Simulation summary

Formula & Symmetry & System & Theory & Remark & Substitutional energy [eV] \\
\hline
FeIrSi₂Y & I4̄m2 & substitutional Al on the Fe site (Al_Fe), 1 out of 5 & LDA & doubtful: it includes the strain energy of another functional's geometry & 0.61 \\
O₆SnSr₄ & R3̄c & substitutional Pb on the Sn site (Pb_Sn), 1 out of 4 & r²SCAN & - & 2.70 \\
C₃Ti₅V₂ & R3̄m & substitutional O on the C site (O_C) (site 1 of 2), 1 out of 12 & r²SCAN+D3(BJ)-ATM & doubtful: the cells may differ in a second way, such as a distortion that only some of them made, so their differences needn't come from the stated change & -4.40 \\
Mo₂S₈SnW & P6̄m2 & substitutional N on the S site (N_S) (site 1 of 4), 1 out of 24 & r²SCAN+D3(BJ)-ATM & - & 1.96 \\
A15 PtV₃ & - & substitutional W on the vanadium site (W_V), 1 out of 24 & r²SCAN & - & 0.73 \\
CoSiTa & Pnma & substitutional Hf on the Ta site (Hf_Ta), 1 out of 8 & PBEsol & - & -0.35 \\
rhombohedral Sb & R-3m & Hf substituting for Sb, 1 in 54 & r²SCAN & - & 0.79 \\
Pd3Bi2MnO8 & P-1 & Sn substituting for Bi, 1 in 4 & PBEsol & - & -0.02 \\
SnPtS3Se & Cm & P substituting for Se (next to 3 Sn), 1 in 6 & rVV10 & - & 1.50 \\
Ca₂PdRhSn₄ & Amm2 & substitutional Ag on the Rh site (Ag_Rh), 1 out of 4 & PBEsol & - & 1.11 \\
Fe₂Mn₂Ni₁₁Pt & P2/m & substitutional Co on the Fe site (Co_Fe), 1 out of 4 & PBEsol & - & 0.54 \\
GaInPd₂Ti₂ & P6̄m2 & substitutional Mg on the Ti site (Mg_Ti), 1 out of 12 & r²SCAN & doubtful & 0.29 \\
TiMnCoPt & F-43m & Sc substituting for Ti, 1 in 8 & r²SCAN & doubtful: it includes the strain energy of another functional's geometry & -0.23 \\
InIrRhTi & I4̄m2 & substitutional Sc on the Ti site (Sc_Ti), 1 out of 8 & LDA & doubtful: it includes the strain energy of another functional's geometry & -0.38 \\
AsBi₃S₃ & P2₁/m & substitutional Sn on the As site (Sn_As), 1 out of 4 & HSE06 & doubtful: it includes the strain energy of another functional's geometry & 1.55 \\
CaY2Pd & P4/mmm & Sc substituting for Y, 1 in 16 & r²SCAN & - & 0.18 \\
B₂CLa & R3̄m & substitutional Ta on the La site (Ta_La) (3-fold site), 1 out of 6 & HSE06 & - & 1.82 \\
GaAlPSb & Pm & N substituting for P (site 1 of 2), 1 in 8 & HSE06 & doubtful: it includes the strain energy of another functional's geometry & 1.09 \\
Mo₂S₈TaZr & P6̄m2 & substitutional Se on the S site (Se_S) (site 1 of 4), 1 out of 32 & rev-vdW-DF2 & - & 0.63 \\
LiCo6Ge6 & P-31m & Al substituting for Ge (site 3 of 3), 1 in 18 & PBEsol & - & 0.00 \\
PdRu₃Sc₄ & P4/mmm & substitutional Pt on the Pd site (Pt_Pd), 1 out of 4 & TM & doubtful: it includes the strain energy of another functional's geometry & -0.67 \\
GeO₈Zr₃ & I4̄2m & substitutional Re on the Zr site (Re_Zr) (4-fold site), 1 out of 12 & r²SCAN+rVV10 & - & 8.63 \\
Au4Cu4Ge & I4/mmm & Cd substituting for Au, 1 in 12 & HSE06 & - & -0.02 \\
MgCd3Po4 & I-42m & Ag substituting for Mg, 1 in 4 & r²SCAN & - & 2.12 \\